Simulation summary

PBEsol ΔSCF on r2SCAN+rVV10 geometries run on Mo(110), with half a layer of O in threefold hollows (2×1), surface Mo atom (bonded to O and 10 Mo, and to C of the adsorbate; 1.1 Å below the adsorbate-free surface's top heavy atom) beside intact adsorbed CF2, coverage 0.89 per nm² (remark: its lab check passed, but had no case like this) finished: Mo 3d5/2 BE (vs. EF, one-point calibration to experiment) = 227.93 eV, Mo 3d5/2 relative binding energy (substrate line set to zero) = 0.03 eV